Calculated properties

At the RPBE//rev-vdW-DF2 level, the loss of one H atom from adsorbed N2H4 to the Ru(0001) surface, leaving NH2NH* and H*, at a chlorine precoverage of 5.9 atoms per nm² (periodic surface cell of 1.02 square nanometres) shows an energy barrier for the surface reaction from the adsorbed initial state of 1.31 eV, a reverse activation barrier from the separately adsorbed products of 1.17 eV and a transition-state energy relative to that on the clean surface, both referenced to the gas phase of 0.29 eV.
At the r²SCAN+rVV10//rev-vdW-DF2 level, the surface reaction Si2H6* → SiH3SiH2* + H* on silicon-terminated NiSi2(111) precovered with 5.2 CH2CHCH2/nm² (periodic surface cell of 1.15 square nanometres) (remark: the same calculation in rev-vdW-DF2 missed its lab check on clean surfaces' barriers; the surface itself rearranges; the layer rearranges into a lower form than its reference; the layer has a lower arrangement that the search missed; counts from the reactant's rearranged layer; the search may have missed a lower arrangement of the layer) shows an energy barrier for the surface reaction from the adsorbed initial state of 1.54 eV.
According to RPBE//rev-vdW-DF2, the SiH3CH3* → CH3* + SiH3* step on a mixed Co/Si-terminated CoSi(100) slab carrying 3.4 co-adsorbed CO per nm² (periodic surface cell of 1.17 square nanometres) has an energy barrier for the surface reaction from the adsorbed initial state of 1.20 eV, a reverse activation barrier from the separately adsorbed products of 1.16 eV and a transition-state energy relative to the gas-phase reactant of 0.59 eV.
According to RPBE//rev-vdW-DF2, the reaction AlH3(N(CH3)3)* → AlH2(N(CH3)3)* + H* on Rh(111) precovered with 11.9 Al per nm² (1.01 nm² cell) (remark: the barrier may be too high, as the path starts above the reactants' lowest state; the surface itself rearranges; the layer rearranges into a higher form than its reference, and a lower one may exist; the search may have missed a lower arrangement of the layer) has an energy barrier for the surface reaction from the adsorbed initial state of 0.78 eV, a transition-state energy relative to the gas-phase reactant of -0.12 eV and a transition-state energy relative to that on the clean surface, both referenced to the gas phase of 2.66 eV.